Calculated properties

Task: estimate the HSE result for zircon-type ScAsO4 (I41/amd).
Answer: calculated band gap 6.0 eV

Task: estimate the HSE result for YGe (Pnma).
Answer: calculated band gap 0.0 eV
Experiment gives YGe (Cmcm) a band gap of 0 eV (metallic, no gap).

Q: What does r²SCAN give for ZrPtZn2(1 1 0) (F-43m) (4.5 Å film)?
A: The calculated band gap is 0.0 eV.

Q: What does HSE12 give for a 2D form of LiSnBr3 (Cmc21) (2 layers)?
A: The calculated band gap is 3.9 eV.

Q: What does HSE give for a (100)-cut slab of BaAg2Ge2 (about 9 Å thick, with Cd for the outermost Ag)?
A: The calculated band gap is 0.0 eV.

Task: estimate the HSE result for IrCo4Pt(10-10) (P-3m1) (4.5 Å film).
Answer: calculated band gap 0.0 eV

Q: What does WC give for CuSnSb (F-43m)?
A: The calculated band gap is 0.0 eV.

Task: estimate the HSE result for KNaPdS2 (Cmc21).
Answer: calculated band gap 2.3 eV

Q: What does HSE give for the (110) surface of Ag4Cu (Pmmm) (9.1 Å film)?
A: The calculated band gap is 0.0 eV.

Q: What does HSE give for Ta2Nb3 (Fmmm)?
A: The calculated band gap is 0.0 eV.

Task: estimate the HSE result for a (101)-cut slab of PtSi (about 8 Å thick, with Ni for the outermost Pt) (remark: doubtful).
Answer: calculated band gap 0.3 eV

Q: What does r²SCAN give for CaPtO3 (P6322)?
A: The calculated band gap is 2.4 eV.

Q: What does HSE give for Ta3Ag2 (I4/mmm)?
A: The calculated band gap is 0.0 eV.

Task: estimate the HSE result for the (10-10) surface of CaIrSn (P-62m) (12.4 Å film).
Answer: calculated band gap 0.0 eV

Task: estimate the WC result for MnZnGa4O8 (F-43m).
Answer: calculated band gap 0.5 eV

Q: What does HISS give for GeSi2(1 0 0) (P21/m) (11.0 Å film, hydrogen-capped)?
A: The calculated band gap is 2.1 eV.

Task: estimate the r²SCAN result for ScPdP (Pnma).
Answer: calculated band gap 0.0 eV

Q: What does r²SCAN give for TiNiP(0 0 1) (Pnma) (10.3 Å film)?
A: The calculated band gap is 0.0 eV.

Q: What does r2SCAN+SOC give for the (110) surface of TaNbWMo (P4mm) (4.5 Å film)?
A: The calculated band gap is 0.0 eV.

Task: estimate the HSE result for Ca5LaN4(0 1 0) (C2/m) (7.2 Å film).
Answer: calculated band gap 0.0 eV

Q: What does HSE give for SrMgAl2Si2 (P-3m1)?
A: The calculated band gap is 0.0 eV.

Q: What does B1WC give for Cu3AgCd2Sn2Se8 (C2)?
A: The calculated band gap is 0.6 eV.

Task: estimate the optPBE-vdW result for Mg8SeTe7 (Pmm2).
Answer: calculated band gap 2.2 eV

Q: What does r2SCAN+D3(BJ) give for Sr2Sn (Pnma)?
A: The calculated band gap is 0.5 eV.